Calculated properties

Calculations on Ga2TeSe2 in Cc (bands: hse06, direction: fastest, kelvin: 300, field: 100, length: 50) with ensemble Monte Carlo (on r2SCAN's valleys corrected by HSE06) yield a peak electron drift velocity of 0.99 10⁷ cm/s, an electric field to reach 90% of the maximum electron drift velocity of 15 kV/cm, a relative decrease in electron velocity between the peak-velocity field and twice that field of 12 %, an electron v_d (100 kV/cm) of 0.71 10⁷ cm/s, a mean electron energy ⟨E⟩ (F = 100 kV/cm) of 0.415 eV and an average electron velocity over the first 50 nm at 100 kV/cm of 1.87 10⁷ cm/s.
Calculations on SnGeO3 in R-3 with ensemble Monte Carlo (on r2SCAN's valleys corrected by HSE06) (remark: with couplings borrowed from higher states, still rising where the simulation ends) yield a peak electron drift velocity of 1.062 10⁷ cm/s.
With ensemble Monte Carlo (on r2SCAN's valleys corrected by HSE06), we obtain for Al4AsP3 in P-43m a peak electron drift velocity of 1.557 10⁷ cm/s, an average electron velocity over the first 50 nm at 100 kV/cm of 1.67 10⁷ cm/s and an electron v_d (100 kV/cm) of 1.56 10⁷ cm/s.
Calculations on CuSc5S8 in F-43m (bands: hse06, direction: fastest, kelvin: 300, field: 100, length: 50, mass: 1.11) with ensemble Monte Carlo (on r2SCAN's valleys corrected by HSE06, with an input set by hand) (remark: with an input chosen by hand) yield a peak electron drift velocity of 0.544 10⁷ cm/s, an electric field to reach 90% of the maximum electron drift velocity of 420 kV/cm, a relative decrease in electron velocity between the peak-velocity field and twice that field of 15 %, an electron v_d (100 kV/cm) of 0.21 10⁷ cm/s, a mean electron energy ⟨E⟩ (F = 100 kV/cm) of 0.048 eV and an average electron velocity over the first 50 nm at 100 kV/cm of 0.20 10⁷ cm/s.
With ensemble Monte Carlo (on r2SCAN's valleys corrected by HSE06), we obtain for Pb2Bi2Se5 in P-3m1 a peak electron drift velocity of 0.90 10⁷ cm/s, an electric field to reach 90% of the maximum electron drift velocity of 18 kV/cm, a longitudinal electron mobility (∥ E, Monte Carlo) of 640 cm²/(V s) and an average electron velocity over the first 50 nm at 100 kV/cm of 1.37 10⁷ cm/s.
With ensemble Monte Carlo (on r2SCAN's valleys corrected by HSE06), we obtain for ilmenite-type MgSnO3 in R-3 a peak electron drift velocity of 2.369 10⁷ cm/s, an electric field to reach 90% of the maximum electron drift velocity of 410 kV/cm, a longitudinal electron mobility (∥ E, Monte Carlo) of 280 cm²/(V s), a mean electron energy ⟨E⟩ (F = 100 kV/cm) of 0.056 eV, an average electron velocity over the first 50 nm at 100 kV/cm of 1.14 10⁷ cm/s and an electron v_d (100 kV/cm) of 1.22 10⁷ cm/s.
With ensemble Monte Carlo (on r2SCAN's valleys corrected by HSE06, with an input set by hand), we obtain for Ag2CdGeSe3S in Cm (bands: hse06, direction: fastest, kelvin: 300, field: 100, length: 50, height: 0.49) (remark: with an input chosen by hand, with imaginary phonons left out) a peak electron drift velocity of 1.543 10⁷ cm/s, an electric field to reach 90% of the maximum electron drift velocity of 12 kV/cm, a field E_p at the maximum of the electron velocity-field characteristic of 16 kV/cm, a relative decrease in electron velocity between the peak-velocity field and twice that field of 30 %, an electron v_d (100 kV/cm) of 0.63 10⁷ cm/s and a mean electron energy ⟨E⟩ (F = 100 kV/cm) of 0.519 eV.
Calculations on calcite-type gallium borate (bands: hse06, direction: fastest, kelvin: 300, field: 20, length: 50, mass: 0.35) with ensemble Monte Carlo (on r2SCAN's valleys corrected by HSE06, with an input set by hand) (remark: with an input chosen by hand) yield a peak electron drift velocity of 2.29 10⁷ cm/s, an electric field to reach 90% of the maximum electron drift velocity of 680 kV/cm, an electron v_d (20 kV/cm) of 0.211 10⁷ cm/s, a mean electron energy ⟨E⟩ (F = 20 kV/cm) of 0.041 eV, an average electron velocity over the first 50 nm at 20 kV/cm of 0.20 10⁷ cm/s and a longitudinal electron mobility (∥ E, Monte Carlo) of 110 cm²/(V s).
Calculations on chalcopyrite CuBS2 (bands: hse06, direction: fastest, kelvin: 300, field: 100, length: 50, screening: 0.039) with ensemble Monte Carlo (on r2SCAN's valleys corrected by HSE06, with an input set by hand) (remark: with an input chosen by hand) yield a peak electron drift velocity of 1.69 10⁷ cm/s, an electric field to reach 90% of the maximum electron drift velocity of 80 kV/cm, a relative decrease in electron velocity between the peak-velocity field and twice that field of 17 %, an electron v_d (100 kV/cm) of 1.64 10⁷ cm/s, a mean electron energy ⟨E⟩ (F = 100 kV/cm) of 0.148 eV and an average electron velocity over the first 50 nm at 100 kV/cm of 1.55 10⁷ cm/s.
With ensemble Monte Carlo (on r2SCAN's valleys corrected by HSE06), we obtain for YBiO4 in P2/c a peak electron drift velocity of 1.81 10⁷ cm/s, an electric field to reach 90% of the maximum electron drift velocity of 270 kV/cm, a longitudinal electron mobility (∥ E, Monte Carlo) of 130 cm²/(V s), a mean electron energy ⟨E⟩ (F = 300 kV/cm) of 0.162 eV, an average electron velocity over the first 50 nm at 300 kV/cm of 1.66 10⁷ cm/s and an electron v_d (300 kV/cm) of 1.69 10⁷ cm/s.
Calculations on GaAl2N3 in Cmc2_1 (bands: hse06, direction: fastest, kelvin: 300, field: 300, length: 50) with ensemble Monte Carlo (on r2SCAN's valleys corrected by HSE06) yield a peak electron drift velocity of 2.67 10⁷ cm/s, an electric field to reach 90% of the maximum electron drift velocity of 240 kV/cm, a field E_p at the maximum of the electron velocity-field characteristic of 350 kV/cm, a relative decrease in electron velocity between the peak-velocity field and twice that field of 30 %, an electron v_d (300 kV/cm) of 2.61 10⁷ cm/s and a mean electron energy ⟨E⟩ (F = 300 kV/cm) of 0.264 eV.
Calculations on Zn2GeS4 in I-42m (bands: hse06, direction: fastest, kelvin: 300, field: 100, length: 50) with ensemble Monte Carlo (on r2SCAN's valleys corrected by HSE06) yield a peak electron drift velocity of 1.11 10⁷ cm/s, an electric field to reach 90% of the maximum electron drift velocity of 61 kV/cm, a field E_p at the maximum of the electron velocity-field characteristic of 88 kV/cm, a relative decrease in electron velocity between the peak-velocity field and twice that field of 25 %, an electron v_d (100 kV/cm) of 1.10 10⁷ cm/s and a mean electron energy ⟨E⟩ (F = 100 kV/cm) of 0.149 eV.
Calculations on LuScN2 in R-3m with ensemble Monte Carlo (on r2SCAN's valleys corrected by HSE06) (remark: with imaginary phonons left out, still rising where the simulation ends) yield a peak electron drift velocity of 2.85 10⁷ cm/s.
With ensemble Monte Carlo (on r2SCAN's valleys corrected by HSE06, with an input set by hand), we obtain for MgZnGe2As4 in I-4 (bands: hse06, direction: fastest, kelvin: 300, field: 100, length: 50, height: 0.42) (remark: with an input chosen by hand) a peak electron drift velocity of 1.89 10⁷ cm/s, an electric field to reach 90% of the maximum electron drift velocity of 3.8 kV/cm, a field E_p at the maximum of the electron velocity-field characteristic of 5.6 kV/cm, a relative decrease in electron velocity between the peak-velocity field and twice that field of 22 %, an electron v_d (100 kV/cm) of 0.54 10⁷ cm/s and a mean electron energy ⟨E⟩ (F = 100 kV/cm) of 0.801 eV.
With ensemble Monte Carlo (on r2SCAN's valleys corrected by HSE06, with an input set by hand), we obtain for MgCd2Te3 in Cc (bands: hse06, direction: fastest, kelvin: 300, field: 100, length: 50, mass: 0.16) (remark: with an input chosen by hand) a peak electron drift velocity of 1.25 10⁷ cm/s, an electric field to reach 90% of the maximum electron drift velocity of 24 kV/cm, a field E_p at the maximum of the electron velocity-field characteristic of 32 kV/cm, a relative decrease in electron velocity between the peak-velocity field and twice that field of 31 %, an electron v_d (100 kV/cm) of 0.66 10⁷ cm/s and a mean electron energy ⟨E⟩ (F = 100 kV/cm) of 0.852 eV.
Calculations on Ca2CdP2 in Cmc2_1 (bands: hse06, direction: fastest, kelvin: 300, field: 100, length: 50, height: 0.5) with ensemble Monte Carlo (on r2SCAN's valleys corrected by HSE06, with an input set by hand) (remark: with an input chosen by hand) yield a peak electron drift velocity of 1.53 10⁷ cm/s, an electric field to reach 90% of the maximum electron drift velocity of 81 kV/cm, a relative decrease in electron velocity between the peak-velocity field and twice that field of 20 %, an electron v_d (100 kV/cm) of 1.49 10⁷ cm/s, a mean electron energy ⟨E⟩ (F = 100 kV/cm) of 0.126 eV and an average electron velocity over the first 50 nm at 100 kV/cm of 1.47 10⁷ cm/s.